Computed values

Calculations on CdBi2S4 (C2/m) with HSE06 yield a theoretical E_g (direct) of 2.335 eV and a harmonic mean of the directional hole effective masses of 0.804 mₑ.
Calculations on NaLi3Ta4O12 (Im-3) with HSE06 yield a theoretical E_g (direct) of 4.060 eV.
Calculations on TiSn3S6Se2 (C2) (+1.6% biaxial strain in the (100) plane) with HSE03 yield a theoretical E_g (direct) of 0.842 eV.
Calculations on MgCdZnSe3 (P6_3mc) with r²SCAN yield a theoretical E_g (direct) of 1.625 eV.
Calculations on Hg2Mg3SSe4 (R3m) (+2.4% uniaxial strain along [0001]) with HSE06 yield a theoretical E_g (direct) of 1.009 eV, a total energy per atom referenced to zero strain of 2.955 meV/atom and an applied uniaxial stress (σ > 0 for tension) of 1.594 GPa.
Calculations on C12H6S6 (C2/c) with HSE06+D3(BJ) yield a theoretical E_g (direct) of 1.752 eV.
With PBEsol, we obtain for KAgO2 (Pmmm) (-3% biaxial strain in the (001) plane, other dimensions held) a theoretical E_g (direct) of 1.255 eV.
With evGW0@r2SCAN, we obtain for AgCN (R3m) (+0.5% biaxial strain in the (11-20) plane) a theoretical E_g (direct) of 6.596 eV.